Calculated properties

PBE run on Pb2 S1 Se1 in R-3m, No. 166, (11-20) surface plane, 8.6 Å film finished: electron affinity = 3.4 eV